First-principles data

AbA/CaC/BcB/CbC-stacked 4-layer WS₂, atomic planes listed from the bottom, A/B/C for anions and a/b/c for cations | rev-vdW-DF2 (remark: not checked against measurements) | mean electrostatic potential at layer 2's atoms minus layer 1's (from the bottom) 68.8 mV | mean electrostatic potential at layer 3's atoms minus layer 2's (from the bottom) 60.6 mV | mean electrostatic potential at layer 4's atoms minus layer 3's (from the bottom) -8.3 mV
5-layer stack of MoS2 in AbA BcB CaC AcA CaC stacking, atomic planes listed from the bottom, A/B/C for anions and a/b/c for cations | rev-vdW-DF2 (remark: not checked against measurements) | mean electrostatic potential at layer 2's atoms minus layer 1's (from the bottom) -52.9 mV | mean electrostatic potential at layer 3's atoms minus layer 2's (from the bottom) -63.2 mV | mean electrostatic potential at layer 4's atoms minus layer 3's (from the bottom) -1.7 mV | mean electrostatic potential at layer 5's atoms minus layer 4's (from the bottom) -8.8 mV